When diffusion of tin in bulk copper is calculated with r²SCAN (remark: this method missed its lab check), the energy of substitutional Sn relative to the lowest-energy Sn configuration there is 0.00 eV and the energy of the Sn_Cu–V_Cu pair relative to the most stable Sn state there is 0.82 eV.